Simulation summary

With WC, we obtain for Cs2SeI4 [I4/mmm, tetragonal] (-1.2% equibiaxial strain in (001)) a calculated smallest direct gap of 1.549 eV.